Calculated properties

Q: What does r2SCAN + spin-orbit coupling give for p-type transport in CuY3GeS7 in P6_3?
A: The Seebeck coefficient α for a doping density of 1e+18/cm³ at 300 K is 566 uV/K, the Seebeck coefficient α for a doping density of 1e+19/cm³ at 300 K is 369 uV/K, the Seebeck coefficient α for a doping density of 1e+20/cm³ at 300 K is 185 uV/K and the Seebeck coefficient α for a doping density of 1e+21/cm³ at 300 K is 46 uV/K.

Task: estimate the r2SCAN+rVV10 result for CdMg2Se3 in Cc.
Answer: ω_max 327 1/cm, ωLO,max at Γ 327 1/cm, arithmetic mean of the phonon frequencies 170 1/cm, TD derived from the average phonon frequency 326 K, largest phonon band gap 83 1/cm and zero-point vibrational energy (ZPVE) 31.6 meV/atom

Task: estimate the r2SCAN result for Al5C3N in P6_3mc.
Answer: electronic dielectric constant 6.47, ionic permittivity 7.49, refr. index 2.54, birefringence δ 0.128, reflectance in the transparent region below the gap 0.190 and electronic contribution to the polarizability 15.7 Å³ per formula unit

Task: estimate the PBEsol + spin-orbit coupling result for Hf5Si3 in P6_3/mcm.
Answer: room-temperature resistivity 41 μΩ cm

Task: estimate the r2SCAN+rVV10 and r2SCAN result for Bi2O2Se in C2/c.
Answer: vibrational frequency with the highest IR intensity 205 1/cm, IIR of the strongest band 965 km/mol, total intensity of the IR-active modes 5880 km/mol and maximum polar-mode LO frequency ωLO 539 1/cm

Q: What does r2SCAN give for AgTa3O8 in Ibam?
A: The ω_max is 890 1/cm, the arithmetic mean of the phonon frequencies is 363 1/cm, the TD derived from the average phonon frequency is 697 K, the largest phonon band gap is 0 1/cm, the zero-point vibrational energy (ZPVE) is 67.6 meV/atom and the specific heat at constant volume at 298 K is 0.290 J/(g K).

Q: What does r2SCAN+rVV10 and r2SCAN give for ZnBaGeSe4 in Ama2 (remark: signs depend on the cell's orientation)?
A: The piezoelectric tensor component e15 is -0.11 C/m2, the piezoelectric tensor component e24 is 0.10 C/m2, the piezoelectric tensor component e31 is -0.10 C/m2, the piezoelectric tensor component e32 is 0.11 C/m2 and the piezoelectric tensor component e33 is 0.00 C/m2.

Q: What does r2SCAN + spin-orbit coupling give for tetradymite-type Bi2Te2Se in R-3m (remark: The undoped crystal's own electrons and holes change the coefficient by 10 μV/K or more up to 10¹⁸ per cm³ at 300 K, up to 10¹⁹ at 600 K and up to 10²⁰ at 900 K, and the second set's often at heavier doping and lower temperature too. Those values, of which some even have their sign reversed, hang on the gap, and on giving electrons and holes the same relaxation time. r2SCAN usually makes a gap too narrow. HSE06 gives these bands a gap of 0.27 eV)?
A: The Seebeck tensor component Saa at 300 K without doping is -65 uV/K, the Seebeck tensor component Saa at 600 K without doping is -47 uV/K, the Seebeck tensor component Saa at 900 K without doping is -40 uV/K, the Seebeck tensor component Scc at 300 K without doping is 400 uV/K, the Seebeck tensor component Scc at 600 K without doping is 310 uV/K and the Seebeck tensor component Scc at 900 K without doping is 254 uV/K.